Computed values

We ran a tunnelling model on HSE06 (VASP, unrelaxed) on the indium atom replacing silicon at film site 1, with 3 titanium and 3 silicon neighbours, in wide sample 5 of an amorphous Ti$_{0.50}$Si$_{0.50}$ contact to silicon and found that its base-10 logarithm of the contact resistivity in Ω·cm² is -8.60.
When Ga for Si in plane 1 (site 2, with 1 Ti, 1 Ge and 3 Si as neighbours) at a contact of amorphous Ti0.50(Si,Ge)0.50 on Si0.5Ge0.5, wide sample 9 is calculated with a tunnelling model on r2SCAN (VASP, relaxed, datasets: semicore), the base-10 logarithm of the contact resistivity in Ω·cm² is -9.17.